Computed values

According to DFT-PBEsol, orthorhombic NbTa2C3 (Immm) has a D(E) averaged from about 0.2 eV below to about 0.2 eV above EF of 0.302 states/eV per atom.

At the EAM (force field) level, cubic CoFe3Ti4 (Im-3m) shows a modulus of rigidity (Hill average) of 50.35 GPa, a VRH Young's modulus of 134.8 GPa, a maximum zone-centre phonon frequency ω_max of the modelled cell of 314.5 cm-1, an energy of mixing ΔE_mix (reference states: TiFe and TiCo, both in space group Pm-3m) of -7.446 meV per atom, a Poisson's ratio (Hill) of 0.339 and an aggregate compressional wave velocity VP of 5.787 km/s.

At the GFN1-xTB (tight binding) level, SnGeSi18 (Cm) shows a bulk modulus B of 81 GPa.

At the PET-MAD-S 1.6 (machine-learned potential) level, Cd2ZnHgSe4 (Pc) shows a bulk modulus B of 50 GPa.

According to PET-OMAD-S (machine-learned potential), the (11-20) surface of GaAlP2 (R3m) (7.7 Å film) has a specific surface energy of 0.95 J/m².

At the vdW-DF-cx level, a neutral vacant Al site in trigonal AlCaAs (P3m1) (27-atom supercell, elemental reference states) (remark: doubtful: it includes the strain energy of another functional's geometry) shows a defect formation enthalpy ΔHf of 0.31 eV.

According to DFT (LDA), a neutral vacant Ge site (4-fold site) in monoclinic Ge4N4OS (Cm) (30-atom simulation cell) (remark: doubtful) has a highest spin magnetic moment among all atomic sites of 0.358 μB.

In the lab, Ta2O5 (phase not stated) shows an electron affinity of 3.3 eV. According to DFT-PBEsol, the B-Ta2O5(001) surface (film 8.1 angstroms in thickness) has a conduction band minimum below the vacuum level of 5.43 eV.

At the DFT-PBEsol level, the (001) surface of cattierite (CoS2) (film 5.4 angstroms in thickness) shows a highest spin magnetic moment among all atomic sites of 0.798 μB.

According to rVV10, Bi incorporated on the Se sublattice in cubic PdSe2 (dopant: Bi, 6.25%) has a D(E) averaged from about 0.4 eV below to about 0.4 eV above EF of 0.565 states/eV per atom.

At the DFT (r2SCAN) level, the monoclinic AlGa3PAs3(010) surface (Cm) (film 7.9 angstroms in thickness) shows a specific surface energy of 0.78 J/m².

At the DFT-PBE level, the (010) surface of AlTaO4 (Pbcn) (11.3 Å film) shows a theoretical bandgap energy of 3.39 eV.

At the PET-OMAD-S (machine-learned potential) level, monoclinic AlGaIn2SbAs3 (Cm) shows a bulk modulus B of 53 GPa.

According to HSE06@PBE, monoclinic SnGeSiN4 (P21/m) has a theoretical largest gap near EF of 2.892 eV and a theoretical HOMO-LUMO gap of 2.892 eV.

At the PET-OMAD-S (machine-learned potential) level, a neutral La interstitial in LaB6 (Pm-3m) (28-atom cell, La-rich) shows a defect formation enthalpy ΔHf of 7.27 eV.

According to SevenNet-l3i5 (machine-learned potential), the (001) surface of K2MgH2F2 (I4/mmm) (13.3 Å film) has a specific surface energy of 0.13 J/m².

According to DFT (LDA), the trigonal Al3Ni2Co(10-10) surface (P-3m1) (film 7.0 angstroms in thickness) has a D(E) averaged from about 0.2 eV below to about 0.2 eV above EF of 0.598 states/eV per atom.

According to PW91, Hf incorporated on the Zr sublattice in trigonal Ti2ZrN3 (P-3m1) (sublattice concentration 1/4) has a D(E) averaged from about 0.4 eV below to about 0.4 eV above EF of 0.370 states/eV per atom.

At the DFT (LDA) level, a 2D slab of trigonal BeCl2 (P-3m1) (2-layer) shows a conduction band minimum below the vacuum level of 1.68 eV.

At the DFT (r2SCAN) level, cubic WMoNa4O8 (F-43m) shows a mass per unit volume of 4.437 g/cc, an average nearest-neighbor distance ⟨dNN⟩ of 1.950 Å, a lattice parameter a of 9.078 Å, an average distance d_avg from W to the 4 nearest atoms of 1.784 Å and an average distance d_avg from Mo to the 4 nearest atoms of 1.774 Å.

At the DFT-PBEsol level, the rhombohedral ordered Ta0.5Nb0.5C(11-20) surface (R-3m) (film 6.3 angstroms in thickness) shows a D(E) averaged from about 0.2 eV below to about 0.2 eV above EF of 0.414 states/eV per atom.

At the PET-OMat-S (machine-learned potential) level, the orthorhombic NbHfO4(100) surface (Pmmn) (film 3.6 angstroms in thickness) shows a specific surface energy of 0.77 J/m².

Experimentally, Ba (Im-3m) has a = 5.02 Å (bcc, 298 K) and a density of 3.6 g/cm³ (bcc, 293 K). According to DFT-PBEsol, Ba-I has a lattice parameter a of 4.892 Å, a mass per unit volume of 3.895 g/cc, an average nearest-neighbor distance ⟨dNN⟩ of 4.237 Å and an average distance d_avg from Ba to the 8 nearest atoms of 4.237 Å.

At the DFT-PBEsol level, trigonal GaInAsSb (P3m1) shows a D(E) averaged from about 0.2 eV below to about 0.2 eV above EF of 0.121 states/eV per atom.

At the revPBE level, monoclinic SnCdNa2Se4 (C2/m) (remark: doubtful: the gap is so narrow that the bands may be inverted) shows a hole effective mass (harmonic mean over directions) of 0.746 m0.

According to DFT-PBEsol, the orthorhombic Bi2Ca(001) surface (Cmcm) (film 11.3 angstroms in thickness) has a D(E) averaged from about 0.2 eV below to about 0.2 eV above EF of 0.620 states/eV per atom.

According to DFT (LDA), the orthorhombic BiAlNi2(100) surface (Pmn21) (film 5.9 angstroms in thickness) has a D(E) averaged from about 0.2 eV below to about 0.2 eV above EF of 0.623 states/eV per atom.

At the DFT-PBEsol level, a thin film exposing the (100) face of CdAgLi2 (~11 Å thick ({110} of the parent cubic lattice), outermost Ag replaced by Au) shows a work function Φ of 3.76 eV.

At the AM05 level, trigonal Ti2CN (P-3m1) shows a D(E) averaged from about 0.2 eV below to about 0.2 eV above EF of 0.438 states/eV per atom and a mean magnitude of the group velocity on the Fermi surface of 3.690 10⁵ m/s.

At the PET-OMat-S (machine-learned potential) level, the tetragonal Al2Co(001) surface (I4/mmm) (film 12.4 angstroms in thickness) shows a specific surface energy of 1.30 J/m².

At the DFT-PBE level, a thin film exposing the (100) face of ordered Ga0.25Al0.75 (slab thickness ca. 13 Å, Miller indices {211} referred to the underlying cubic lattice) shows a D(E) averaged from about 0.2 eV below to about 0.2 eV above EF of 0.416 states/eV per atom.

According to DFT (LDA), the monoclinic ordered Zr0.5Ti0.5O2(001) surface (C2/m) (film 14.4 angstroms in thickness) has an ionisation energy of 6.25 eV.